[r2SCAN ΔSCF] monoclinic ZrO2 in P21/c, Si on Zr's site next to Sr on Zr's site, charge -2, atom: O with 1 Si at 1.61 Å, 1 Zr at 2.22 Å and 1 Sr at 2.43 Å, 1.6 Å from the defect (remark: such values missed their lab check): core-level O 1s binding-energy shift (relative to the same site in the perfect crystal) = 0.12 eV, core-level O 1s binding-energy shift (relative to the mean over O's sites in the perfect crystal) = -0.10 eV, initial-state part of the O 1s shift (relative to the same site in the perfect crystal) = -0.48 eV, final-state (screening) part of the O 1s shift (relative to the same site in the perfect crystal) = 0.60 eV
[LAK ΔSCF on r2SCAN geometries] a-InGaZnO (In:Ga:Zn = 1:3:6), O atom (neighbours Zn at 1.92 Å (which has 4 O), Ga at 1.94 Å (5 O), Zn at 1.96 Å (4 O), Zn at 2.09 Å (4 O)), pristine structure from quench run 7 (remark: not checked against measurements; a learned potential made the glass): core-level O 1s binding-energy shift (relative to its element's mean in the defect-free film) = -0.58 eV
[PBEsol ΔSCF on r2SCAN geometries] MgO, magnesium-site niobium, charge +3, atom: O with 1 Nb at 1.99 Å and 5 Mg at 2.18 to 2.29 Å, 2.0 Å from the defect (remark: such values missed their lab check): core-level O 1s binding-energy shift (relative to the perfect crystal) = 2.18 eV
[r2SCAN ΔSCF] monoclinic HfO2 in P2_1/c, hafnium-site zirconium next to hafnium-site zirconium, charge 0, atom: O with 2 Zr at 2.15 to 2.25 Å and 2 Hf at 2.16 to 2.23 Å, 2.2 Å from the defect (remark: such values missed their lab check): core-level O 1s binding-energy shift (relative to the same site in the perfect crystal) = -0.02 eV, core-level O 1s binding-energy shift (relative to the mean over O's sites in the perfect crystal) = 0.22 eV, initial-state part of the O 1s shift (relative to the same site in the perfect crystal) = 0.04 eV, final-state (screening) part of the O 1s shift (relative to the same site in the perfect crystal) = -0.06 eV
[HSE06 ΔSCF on r2SCAN geometries] a-InGaZnO (In:Ga:Zn = 1:4:1), O atom (neighbours Ga at 1.79 Å (which has 4 O), In at 2.09 Å (5 O), In at 2.14 Å (4 O); 2.48 Å from the defect) at interstitial H (charge -1; as H on metal; nearest metals In at 1.9 Å, In at 2.1 Å, Ga at 2.8 Å, In at 3.0 Å and Ga at 3.0 Å) (remark: not checked against measurements; a learned potential made the glass; usually not the lowest form at this charge; without the cell's charged background, about 0.2 eV higher per unit of positive charge): core-level O 1s binding-energy shift (relative to its element's mean in the defect-free film) = -0.69 eV
[PBEsol ΔSCF on HSE06 geometries] SiO2 on polar GaN surfaces, O atom (bonded to 3 Si at 1.76 to 1.79 Å; 2.4 Å from the defect's centre; 1.3 Å into the amorphous SiO2 from the interface at the N face (000-1) of GaN) at an O vacancy (charge +2; 2.7 Å into the amorphous SiO2 from the interface at the N face (000-1) of GaN) in a stack (remark: atoms' shifts narrowly missed their lab check; one small model of the interface): core-level O 1s binding-energy shift (relative to the mean line inside the amorphous SiO2 without the defect) = 2.38 eV, initial-state part of the O 1s shift (relative to the mean line inside the amorphous SiO2 without the defect) = 3.28 eV, final-state (screening) part of the O 1s shift (relative to the mean line inside the amorphous SiO2 without the defect) = -0.90 eV
[r2SCAN ΔSCF on r2SCAN+rVV10 geometries] adsorbate-free β-Si3N4(0001), O atom (bonded to C, and to Si of the surface; one of 2 alike) of intact adsorbed CO2, surface coverage 0.67 nm⁻² (remark: not checked against measurements; the surface is metastable, as it has a lower form): core-level O 1s binding-energy shift (relative to O bonded to C in gaseous CO2) = -2.41 eV, initial-state part of the O 1s shift (relative to O bonded to C in gaseous CO2) = 0.27 eV, final-state (screening) part of the O 1s shift (relative to O bonded to C in gaseous CO2) = -2.68 eV
[PBEsol ΔSCF on r2SCAN+rVV10 geometries] hydroxylated α-Al2O3(0001), with 15.3 bridging OH per nm², O atom (bonded to C and Nb; accepting 2 H bonds from O; one of 5 alike) of intact adsorbed Nb(OEt)5, coverage 0.73 per nm² (remark: not checked against measurements): core-level O 1s binding-energy shift (relative to O bonded to C and Nb in gaseous Nb(OEt)5) = -0.84 eV
[HSE06 ΔSCF on r2SCAN geometries] amorphous indium-zinc oxide (2:1 In:Zn), O atom (of those within 4 Å) whose 1s level changes most at an O vacancy (charge +2) (remark: not checked against measurements; a learned potential made the glass; without the cell's charged background, about 0.2 eV higher per unit of positive charge; some sites aren't minima in HSE06; some sites include a lasting rearrangement of the glass): core-level O 1s binding-energy shift (relative to its element's mean in the defect-free film, mean over 35 sites) = 0.25 eV, core-level O 1s binding-energy shift (relative to its element's mean in the defect-free film, lowest of 35 sites) = -1.02 eV, core-level O 1s binding-energy shift (relative to its element's mean in the defect-free film, highest of 35 sites) = 1.12 eV, core-level O 1s binding-energy shift (relative to its element's mean in the defect-free film, mean over the 4 sites where it's bonded to 2 In and 1 Zn) = 0.00 eV, core-level O 1s binding-energy shift (relative to its element's mean in the defect-free film, mean over the 3 sites where it's bonded to 2 In and 2 Zn) = 0.10 eV, core-level O 1s binding-energy shift (relative to its element's mean in the defect-free film, mean over the 4 sites where it's bonded to 3 In) = 0.20 eV
[LAK ΔSCF on r2SCAN geometries] amorphous In-Ga-Zn oxide (In:Ga:Zn = 2:3:1), O atom (neighbours Ga at 1.84 Å (which has 4 O), Ga at 1.91 Å (5 O), In at 2.37 Å (5 O), In at 2.39 Å (6 O); 3.91 Å from the defect) at an O vacancy holding one H (charge -1; as H on metal; the missing O was bonded to 2 In, 1 Ga and 1 Zn; nearest metals In at 1.7 Å, Zn at 2.2 Å, Ga at 2.3 Å, In at 3.1 Å and Ga at 3.4 Å) (remark: not checked against measurements; a learned potential made the glass; it may ionize in a larger cell; metals trap two of the electrons, and in HSE06 such forms are almost never as stable as charge +1; without the cell's charged background, about 0.2 eV higher per unit of positive charge): core-level O 1s binding-energy shift (relative to its element's mean in the defect-free film) = 0.36 eV
[HSE06 ΔSCF on r2SCAN geometries] amorphous gallium-zinc oxide (1:1 Ga:Zn), O atom (neighbours Ga at 1.89 Å (which has 4 O), Ga at 1.90 Å (4 O), Ga at 1.99 Å (4 O), Zn at 2.48 Å (4 O); 2.62 Å from the defect) at an O vacancy (charge +2; the missing O was bonded to 1 Ga and 3 Zn; nearest metals Ga at 2.2 Å, Zn at 2.7 Å, Zn at 2.8 Å, Zn at 2.8 Å and Zn at 3.1 Å) (remark: not checked against measurements; a learned potential made the glass; includes a lasting rearrangement of the glass; without the cell's charged background, about 0.2 eV higher per unit of positive charge): core-level O 1s binding-energy shift (relative to its element's mean in the defect-free film) = 1.31 eV
[HSE06 ΔSCF] SiO2 on Si3N4, O atom (bonded to 3 Si at 1.78 to 1.92 Å; 4.4 Å from the defect's centre; 1.7 Å into the amorphous SiO2 from the interface) at an O vacancy (charge +2; 5.2 Å into the amorphous SiO2 from the interface) in a stack (remark: atoms' shifts narrowly missed their lab check; one small model of the interface; not converged with the cell's size): core-level O 1s binding-energy shift (relative to the same atom without the defect) = 2.92 eV
[PBEsol ΔSCF on r2SCAN+rVV10 geometries] silanol-terminated SiO2 (α-cristobalite, (101) face) with 4.9 single ≡Si–OH sites per nm², O atom (in F4HO2W; bonded to O and W) of the adsorbed product of the step O-WF5* + H2O2 → O-WF4(OOH)* + HF (earlier: WF6 binds at O-H and loses F as HF), surface coverage 0.61 nm⁻² (remark: not checked against measurements; the product may have lower forms; less sure, as electrons probably drifted into a level that the hole pulls down): core-level O 1s binding-energy shift (relative to O bonded to H and O in gaseous H2O2) = -1.45 eV
[r2SCAN ΔSCF] a-InGaZnO (In:Ga:Zn = 1:1:4), O atom (of those within 4 Å) whose 1s level changes most at an O vacancy (charge 0) (remark: not checked against measurements; a learned potential made the glass; some sites may ionize in a larger cell; some sites include a lasting rearrangement of the glass): core-level O 1s binding-energy shift (relative to its element's mean in the defect-free film, mean over 25 sites) = 0.01 eV, core-level O 1s binding-energy shift (relative to its element's mean in the defect-free film, lowest of 25 sites) = -0.61 eV, core-level O 1s binding-energy shift (relative to its element's mean in the defect-free film, highest of 25 sites) = 0.70 eV, scatter (1σ) of the core-level O 1s binding-energy shift (over 25 sites) = 0.35 eV, core-level O 1s binding-energy shift (relative to its element's mean in the defect-free film, mean over the 5 sites where it's bonded to 1 Ga and 3 Zn) = 0.14 eV, core-level O 1s binding-energy shift (relative to its element's mean in the defect-free film, mean over the 3 sites where it's bonded to 2 In and 2 Zn) = 0.25 eV
[r2SCAN ΔSCF on HSE06 geometries] nitrided Si(001)/SiO2 stack, O atom (bonded to 2 Si at 1.63 to 1.65 Å with an angle of 168°; 2.9 Å from the defect's centre; 1.3 Å into the amorphous SiO2 from the interface) at a regular Si-Si bond with added N (charge 0; spin moment 1 μB; 1.2 Å into the Si from the interface) in a stack (remark: atoms' shifts narrowly missed their lab check; one small model of the interface; the mean of any spin-split line): core-level O 1s binding-energy shift (relative to the mean line inside the amorphous SiO2 without the defect) = -0.44 eV
[HSE06 ΔSCF on r2SCAN geometries] a-InGaZnO (In:Ga:Zn = 2:1:3), O atom (neighbours Ga at 1.87 Å (which has 5 O), Zn at 1.97 Å (4 O), In at 2.18 Å (6 O), In at 2.49 Å (6 O)), pristine structure from quench run 6 (remark: not checked against measurements; a learned potential made the glass): core-level O 1s binding-energy shift (relative to its element's mean in the defect-free film) = -0.49 eV
[PBEsol ΔSCF on HSE06 geometries] amorphous HfO2 on amorphous SiO2, O atom (bonded to 1 O at 1.45 Å and 3 Hf at 2.19 to 2.27 Å; bonded to the added O; 3.0 Å into the amorphous HfO2 from the interface) at interstitial O (charge 0; 3.4 Å into the amorphous HfO2 from the interface) in a stack (remark: atoms' shifts narrowly missed their lab check; one small model of the interface): core-level O 1s binding-energy shift (relative to the same atom without the defect) = 3.08 eV, initial-state part of the O 1s shift (relative to the same atom without the defect) = 2.81 eV, final-state (screening) part of the O 1s shift (relative to the same atom without the defect) = 0.27 eV
[PBEsol ΔSCF on r2SCAN+rVV10 geometries] bare (111)-oriented palladium surface, O atom (bonded to H and C; donating an H bond to O) of intact adsorbed hexafluoroacetylacetone (enol), surface coverage 0.95 nm⁻² (remark: not checked against measurements): core-level O 1s binding-energy shift (relative to O bonded to H and C in gaseous Hhfac, after adding the adsorbate-free surface's work function) = -2.85 eV
[LAK ΔSCF on r2SCAN geometries] a-InGaZnO (In:Ga:Zn = 5:1:3), O atom (neighbours Ga at 1.83 Å (which has 4 O), In at 2.08 Å (6 O), In at 2.14 Å (5 O), In at 2.34 Å (6 O); 2.61 Å from the defect) at interstitial H (charge -1; as H on metal; nearest metals In at 2.0 Å, In at 2.0 Å, Zn at 2.6 Å, Zn at 3.0 Å and Ga at 3.2 Å) (remark: not checked against measurements; a learned potential made the glass; usually not the lowest form at this charge; without the cell's charged background, about 0.2 eV higher per unit of positive charge): core-level O 1s binding-energy shift (relative to its element's mean in the defect-free film) = 0.13 eV
[HSE06 ΔSCF on r2SCAN geometries] amorphous Ga2O3, O atom (neighbours Ga at 1.80 Å (which has 4 O), Ga at 1.83 Å (4 O); 2.9 Å from the defect) at an O vacancy holding two H (charge 0; as two H on metals; the missing O was bonded to 3 Ga; nearest metals Ga at 1.7 Å, Ga at 2.1 Å, Ga at 2.9 Å, Ga at 3.2 Å and Ga at 3.5 Å) (remark: not checked against measurements; a learned potential made the glass): core-level O 1s binding-energy shift (relative to its element's mean in the defect-free film) = -0.91 eV
[r2SCAN ΔSCF] a-InGaZnO (In:Ga:Zn = 1:1:2), O atom (neighbours Zn at 1.87 Å (which has 3 O), Zn at 2.06 Å (4 O), In at 2.23 Å (5 O), In at 2.30 Å (5 O); 3.11 Å from the defect) at an O vacancy (charge +2; the missing O was bonded to 2 In and 2 Zn; nearest metals Zn at 2.3 Å, In at 2.3 Å, In at 2.4 Å, Zn at 2.9 Å and Zn at 3.2 Å) (remark: not checked against measurements; a learned potential made the glass; includes a lasting rearrangement of the glass; without the cell's charged background, about 0.2 eV higher per unit of positive charge): core-level O 1s binding-energy shift (relative to its element's mean in the defect-free film) = 0.42 eV
[HSE06 ΔSCF on r2SCAN geometries] amorphous indium-gallium oxide (3:1 In:Ga), O atom (neighbours In at 2.11 Å (which has 6 O), In at 2.11 Å (6 O), In at 2.18 Å (6 O), In at 2.50 Å (5 O); 2.36 Å from the defect) at interstitial H (charge -1; as H on metal; nearest metals In at 1.8 Å, In at 2.3 Å, Ga at 2.4 Å, Ga at 2.6 Å and Ga at 2.9 Å) (remark: not checked against measurements; a learned potential made the glass; it may ionize in a larger cell; usually not the lowest form at this charge; without the cell's charged background, about 0.2 eV higher per unit of positive charge): core-level O 1s binding-energy shift (relative to its element's mean in the defect-free film) = -1.04 eV
[RPBE ΔSCF on r2SCAN+rVV10 geometries] bare (111)-oriented nickel surface, O atom (in CO; bonded to C) of reacted Mo(CO)6 (split into C5MoO5 (on Ni) and CO (on Ni)), surface coverage 1.20 nm⁻² (remark: not checked against measurements; other products may be lower): core-level O 1s binding-energy shift (relative to O bonded to C in gaseous hexacarbonylmolybdenum, after adding the adsorbate-free surface's work function) = -3.95 eV
[HSE06 ΔSCF on r2SCAN+rVV10 geometries] OH/H-terminated Si0.5Ge0.5(100) (OH on Si and H on Ge of each dimer, alternating sides along the row), O atom (in C5H2F6O2; bonded to C, and to Si of the surface; accepting an H bond from O) of reacted hexafluoroacetylacetone (enol) (inserted into a surface Ge-Si bond), surface coverage 0.82 nm⁻² (remark: not checked against measurements; one random arrangement of the alloy; other products may be lower): core-level O 1s binding-energy shift (relative to O bonded to C in gaseous Hhfac) = -2.27 eV
[RPBE ΔSCF on r2SCAN+rVV10 geometries] bare (110)-oriented molybdenum surface, O atom (bonded to W, and to 3 Mo of the surface) of intact adsorbed WOCl4, surface coverage 0.89 nm⁻² (remark: not checked against measurements; partly dissociated, with a bond stretched by over 18%; at best metastable, as a reacted form is lower): core-level O 1s binding-energy shift (relative to O bonded to W in gaseous WOCl4, after adding the adsorbate-free surface's work function) = -3.34 eV
[HSE06 ΔSCF on r2SCAN+rVV10 geometries] bare hexagonal La2O3(0001), surface O atom (bonded to 3 La, and to Si of the adsorbate; 0.5 Å above the adsorbate-free surface's top heavy atom) beside reacted SiH2I2 (split into H2ISi (on La and O) and I (on La)), coverage 0.83 per nm² (remark: its lab check passed, but had no case like this; the substrate's O line converged slowly; other products may be lower; a little less sure, as it converged slowly): core-level O 1s binding-energy shift (relative to the substrate's own line) = 2.51 eV
[RPBE ΔSCF on r2SCAN+rVV10 geometries] bare Ir(111), O atom (bonded to 3 Ir of the surface) of the adsorbed product of the step RuO4 → RuO3* + O*, coverage 0.98 per nm² (remark: not checked against measurements; the product may have lower forms): core-level O 1s binding-energy shift (relative to O bonded to Ru in gaseous RuO4, after adding the adsorbate-free surface's work function) = -3.57 eV
[HSE06 ΔSCF] Si(001)–Si4O5N2 interface, O atom (bonded to 2 Si at 1.60 to 1.61 Å with an angle of 153°; 3.2 Å from the defect's centre; 2.8 Å into the amorphous Si4O5N2 from the interface) at a Si dangling bond (backed by three Si, a model of the Pb1 centre) with added F (charge 0; 0.4 Å into the Si from the interface) in a stack (remark: atoms' shifts narrowly missed their lab check; one small model of the interface): core-level O 1s binding-energy shift (relative to the same atom without the defect) = -0.10 eV
[PBEsol ΔSCF on HSE06 geometries] HfO2/SiO2 on Si0.75Ge0.25(001) strained to Si, O atom (bonded to 2 Si at 1.61 to 1.64 Å with an angle of 132°; 4.2 Å from the defect's centre; 0.8 Å into the amorphous SiO2 from the Si0.75Ge0.25/SiO2 interface at the channel's upper face) at a Si vacancy with added 2 H (charge -1; spin moment 1 μB; 2.5 Å into the Si0.75Ge0.25 from the Si0.75Ge0.25/SiO2 interface at the channel's upper face) in a stack (remark: atoms' shifts narrowly missed their lab check; one small model of the interface; the alloy is an ordered stand-in; the mean of any spin-split line): core-level O 1s binding-energy shift (relative to the mean line inside the amorphous SiO2 on the channel's upper face without the defect) = -0.70 eV
[PBEsol ΔSCF on r2SCAN+rVV10 geometries] clean 4H-SiC (11-20), O atom (bonded to H and C) of intact adsorbed acetylacetone (enol), surface coverage 0.93 nm⁻² (remark: not checked against measurements; at best metastable, as a reacted form is lower): core-level O 1s binding-energy shift (relative to O bonded to H and C in gaseous Hacac) = -1.69 eV
[RPBE ΔSCF on r2SCAN+rVV10 geometries] uncovered, distorted (100) face of TaN in its cubic phase, O atom (in ClMoO2; bonded to Mo, and to Ta of the surface; one of 2 alike) of the adsorbed product of the step MoO2Cl2 → MoO2Cl* + Cl*, surface coverage 0.65 nm⁻² (remark: not checked against measurements; the thin slab distorts; the surface is metastable, as it has a lower form; the program warned about the relaxation's electronic state; the slab is probably too thin, so it may be 0.4 eV off; the product may have lower forms): core-level O 1s binding-energy shift (relative to O bonded to Mo in gaseous MoO2Cl2, after adding the adsorbate-free surface's work function) = -5.02 eV
[r2SCAN ΔSCF] a-InGaZnO (In:Ga:Zn = 3:2:1), O atom (of those within 4 Å) whose 1s level changes most at interstitial H (charge -1) (remark: not checked against measurements; a learned potential made the glass; without the cell's charged background, about 0.2 eV higher per unit of positive charge; some sites aren't minima in HSE06; some sites include a lasting rearrangement of the glass; most sites probably have a lower form): core-level O 1s binding-energy shift (relative to its element's mean in the defect-free film, mean over 32 sites) = -0.23 eV, core-level O 1s binding-energy shift (relative to its element's mean in the defect-free film, lowest of 32 sites) = -0.87 eV, core-level O 1s binding-energy shift (relative to its element's mean in the defect-free film, highest of 32 sites) = 0.75 eV, core-level O 1s binding-energy shift (relative to its element's mean in the defect-free film, mean over the 7 sites where it's bonded to 2 In and 1 Ga) = -0.21 eV, core-level O 1s binding-energy shift (relative to its element's mean in the defect-free film, mean over the 5 sites where it's bonded to 2 In and 2 Ga) = -0.03 eV, core-level O 1s binding-energy shift (relative to its element's mean in the defect-free film, mean over the 6 sites where it's bonded to 3 In and 1 Zn) = -0.43 eV